Calculated properties

With HSEsol, we obtain for a sheet of HfSnS4 a valence band maximum below the vacuum level of 7.14 eV.

With PBE, we obtain for a 2D sheet of WMoSe4 (tungsten molybdenum selenide) (in-plane εxx = εyy = +1.2%) a valence band maximum below the vacuum level of 5.23 eV.

With HSE06@PBE, we obtain for a sheet of InS (+1.5% uniaxial strain in its plane, at right angles to a shortest lattice vector, other dimensions held) a valence band maximum below the vacuum level of 6.80 eV.

Calculations on a 2D sheet of Zn2PCl with PBE+D3(BJ) yield a valence band maximum below the vacuum level of 4.19 eV.